Simulation summary

We ran r2SCAN+rVV10 on the etch step (*Si)2(*SiH)Si(CH3) + HCl(g) → (*Si)2SiCl(CH3) + *SiH2 (HCl breaking the Si-Si dimer bond) on Si(100)(2×1) with two H atoms per dimer (one on each Si) (1.18 nm² cell) and found that its zero-point correction to the activation barrier (from the adsorbed state) is -0.05 eV, its zero-point correction to the transition-state energy (relative to the separated reactants) is -0.02 eV, its zero-point correction to the adsorption energy before reaction is 0.03 eV and its zero-point correction to the reaction energy (from the separated reactants to the product) is 0.08 eV. When the reaction O-SiHCl2* + H → O-SiHCl* + HCl (ligand's removal by a hydrogen atom; following O-H* + SiHCl3 → O-SiHCl2* + HCl; the grafted Si is bonded to one O of the surface) on α-cristobalite SiO2(101) with 4.9 single silanols per nm² (1.63 nm² cell) is calculated with r2SCAN+rVV10, the zero-point correction to the activation barrier (from the adsorbed state) is 0.02 eV, the zero-point correction to the transition-state energy (relative to the separated reactants) is 0.05 eV and the zero-point correction to the reaction energy (from the separated reactants to the separated products) is 0.10 eV. We ran r2SCAN+rVV10 on the etch step (*Ge)(*Si)SiF2 + HF(g) → (*Ge)SiF3 + *SiH (HF breaking the Si-Si back bond; once the site has reacted with 1 HF) on dimerized Si0.5Ge0.5(100)-(2×1) with all dimer atoms singly capped by hydrogen (at the Si that starts bonded to F at 1.60, F at 1.61, Si at 2.35 and Ge at 2.39 Å, whose 2.35 Å bond breaks, 1.22 nm² cell) (remark: one random arrangement of the alloy) and found that its zero-point correction to the activation barrier (from the adsorbed state) is -0.14 eV, its zero-point correction to the transition-state energy (relative to the separated reactants) is -0.07 eV, its zero-point correction to the adsorption energy before reaction is 0.06 eV and its zero-point correction to the reaction energy (from the separated reactants to the product) is 0.04 eV.